First-principles data

crystal & symmetry & case & method & remark & result \\
\hline
MgZnHg$_4$Se$_4$Te$_2$ & #8 & at 4 GPa & HSE06 & - & computed E$_g$ (direct) 0.921 eV \\
Sn3GeO8 & Cmmm & - & PBEsol & without LO-TO splitting & highest optical phonon frequency at Γ 755 cm^-1 \\
Zr$_2$AlN & #166 & on the lattice of Zr2InN & r2SCAN & without LO-TO splitting & highest optical phonon frequency at Γ 477 cm^-1 \\
PbFCl-type BaFCl & - & +1.2% shear strain between [001] and [110] & HSE06 & - & computed E$_g$ (direct) 6.822 eV; elastic strain energy 0.208 meV per atom; shearing stress (τ) 0.235 GPa \\